Compound, Symmetry, System, Functional, Remark, Result
orthorhombic ZrPdSb (001), No. 62, film 11.9 angstroms in thickness, PBEsol, -, DOS within ~0.2 eV of EF 0.635 states/eV per atom
orthorhombic MnPt5, No. 65, -, PBEsol, -, DOS within ~0.2 eV of EF 1.057 states/eV per atom; spin polarisation near the Fermi level 22.37 %; Voigt–Reuss–Hill shear modulus 91.61 GPa; Young's modulus E in the Hill approximation 245.7 GPa; highest spin magnetic moment among all atomic sites 3.727 μB; νH 0.341
AuAg4, -, "(001) film, roughly 10 Å in thickness, corresponding to a {100} face of the cubic parent", HSE12+SOC, -, DOS within ~0.2 eV of EF 0.215 states/eV per atom
NbW4, C2/m, "(100) surface, 19.4 Å film", PBEsol, -, DOS within ~0.2 eV of EF 0.539 states/eV per atom
tetragonal WNi3Zn2 (101), No. 123, film 7.7 angstroms in thickness, HSE06, -, DOS within ~0.2 eV of EF 0.399 states/eV per atom
Ir2CoGe4, -, "(110) film, about 10 Å thick (on the ordered crystal's own axes), with Si for the outermost Ge", SG4, -, DOS within ~0.2 eV of EF 0.640 states/eV per atom
tetragonal CaScPt2Al (100), No. 119, film 10.4 angstroms in thickness, HSEsol, -, DOS within ~0.2 eV of EF 0.426 states/eV per atom
tetragonal Sc3Rh2Ag, No. 123, -, BEEF-vdW, doubtful, DOS within ~0.2 eV of EF 0.580 states/eV per atom
Ca3Mg2Al, -, "(110) film, approximately 11 Å thick, with La on the outermost Ca sites", SCAN+rVV10, -, DOS within ~0.2 eV of EF 0.829 states/eV per atom
orthorhombic Pt3Ni4 (010), No. 71, film 8.9 angstroms in thickness, BEEF-vdW, -, DOS within ~0.2 eV of EF 1.432 states/eV per atom; spin polarisation near the Fermi level -66.28 %; highest spin magnetic moment among all atomic sites 0.818 μB
tetragonal LaSc5Zn4 (110), No. 123, film 4.7 angstroms in thickness, HSE06, -, DOS within ~0.2 eV of EF 0.877 states/eV per atom
trigonal PtAg (0001), No. 164, film 9.5 angstroms in thickness, PBEsol, -, DOS within ~0.2 eV of EF 0.891 states/eV per atom
Nb2CrMn, Fm-3m, "(110) surface, 8.6 Å film", LDA, -, DOS within ~0.2 eV of EF 1.145 states/eV per atom; spin polarisation near the Fermi level -2.11 %; highest spin magnetic moment among all atomic sites 1.607 μB
MnNi3Ga, -, "(110) film, thickness t ≈ 8 Å (ordered-cell indices), Au substitution at the outermost Ni sites", PBEsol, -, DOS within ~0.2 eV of EF 0.680 states/eV per atom; spin polarisation near the Fermi level -8.69 %; highest spin magnetic moment among all atomic sites 3.496 μB
Zr8Sn, -, "(110) film, t_film ≈ 14 Å, surface ∥ parent {100}_cubic, outermost Zr → Ti", PBEsol, -, DOS within ~0.2 eV of EF 1.351 states/eV per atom; spin polarisation near the Fermi level -8.65 %; highest spin magnetic moment among all atomic sites 0.583 μB
orthorhombic Cu2AlTeSe2 (100), No. 36, film 17.7 angstroms in thickness, r2SCAN, -, DOS within ~0.2 eV of EF 0.610 states/eV per atom